Computed values

When a surface O atom (bonded to 5 La; 3.3 Å below the adsorbate-free surface's top heavy atom) beside the adsorbed product of the step O-Zr(NEtMe)3* + H2O → O-Zr(NEtMe)2(OH)* + HNEtMe (earlier: Zr(NEtMe)4 binds at O-H and loses NEtMe as HNEtMe) on (0001)-oriented hexagonal La₂O₃ with a hydroxylated surface carrying 10.0 OH sites per nm² (adsorbed at a surface density of 0.83 × 10¹⁴ per cm²) is calculated with HSE06 ΔSCF on r2SCAN+rVV10 geometries (remark: its lab check passed, but had no case like this; one of several forms of this termination; the surface is metastable, as it has a lower form; the product may have lower forms; a little less sure, as it converged slowly), the O 1s core-level binding energy (CLBE, from the surface's pre-adsorption vacuum level, aligned to one measured peak) is 531.57 eV.

When a Ga atom (bonded to 6 O; 2.71 Å from the defect) at interstitial H (charge +1; as a hydroxyl; nearest metals Ga at 2.3 Å, Ga at 2.4 Å, Ga at 2.7 Å, Ga at 2.7 Å and Ga at 3.0 Å) in amorphous Ga2O3 is calculated with r2SCAN meta-GGA (remark: such values missed their lab check; a learned potential made the glass; the sign means little, as η is near 1), the NQCC C_Q for Ga-71 is 12.7 MHz and the electric field gradient asymmetry parameter is 0.92.

When an O atom (bonded to 2 Ga and 1 Zn; 3.72 Å from the defect) at an O vacancy with two H 2.2 and 4.7 Å away (charge +2; as one H on metal and a hydroxyl; the missing O was bonded to 2 In, 1 Ga and 1 Zn; the metals nearest to the vacant site are Zn at 2.0 Å, Ga at 2.1 Å, In at 2.5 Å, In at 2.9 Å and Ga at 3.2 Å) in amorphous In-Ga-Zn oxide (In:Ga:Zn = 1:2:1) is calculated with HSE06 on r2SCAN geometries (remark: such values missed their lab check; a learned potential made the glass), the ¹⁷O quadrupole coupling constant (C_Q) is 5.68 MHz.

When a niobium-on-indium substitution in ZB InP (lowest formation energy configuration for each q) is calculated with HSE06 hybrid DFT, the (0/+1) level relative to the valence band maximum is 0.62 eV, the dε(+1/0)/dP, referenced to the VBM is -5 meV/GPa and the d(E_C − E_T)/dp, +1/0 level is 94 meV/GPa.

When a pair made of a scandium-on-hafnium substitution and a carbon-on-oxygen substitution in monoclinic HfO₂ (P2₁/c) (charge +2, spin 1/2, on the O site with 3 Hf at a mean 2.08 Å, about C1 symmetry, nucleus: Hf with 6 O at 2.03 to 2.29 Å and 1 C at 2.44 Å, 2.44 Å from the atom with the most spin) is calculated with DD-PBE0 on HSE06 geometries (remark: the isotropic part lacks core polarization), the A_iso(¹⁷⁷Hf) is 63.6 MHz and the ¹⁷⁷Hf anisotropic hyperfine parameter b (A∥ = a + 2b) is 6.57 MHz.

We ran r2SCAN+rVV10 on the etch step *WOCl2 + *Cl → WOCl3(g) (the W is an adatom, and takes Cl from the terrace) on W(110) with its terrace covered by 5.3 Cl per nm² (1.13 nm² surface cell) (remark: not checked against measurements) and found that its ΔE_rxn (to adsorbed products) is 0.10 eV.

When the reaction F* + H* → HF(g) (recombinative desorption) at neighbouring atoms of two dimers in one row (Ge-F and Sn-H) on otherwise H-covered Ge(001)-2×1 (2.56 nm² cell) is calculated with HSE06-D3(BJ)//r2SCAN+rVV10 with a ωB97M-V cluster correction (remark: r2SCAN+rVV10 missed its lab check on barriers), the activation energy is 1.84 eV, the E_b,rev referenced to the adsorbed products is 0.52 eV and the ΔE‡_overall, largest rise from any state to a subsequent one, desorption step included is 1.84 eV.

When dissolved Bi in NiSi (Pnma) (rich limits set by the pure elements or spontaneous vacancies, ignoring other compounds) is calculated with PBEsol on r2SCAN geometries (remark: the same calculation in r2SCAN missed its lab check), the equilibrium activation energy for diffusion by the Si vacancy mechanism, relative to its most stable site (Ni-rich limit) is 1.79 eV and the Q (V_Si mechanism, equilibrium, Si-rich, from the most stable site) is 2.97 eV.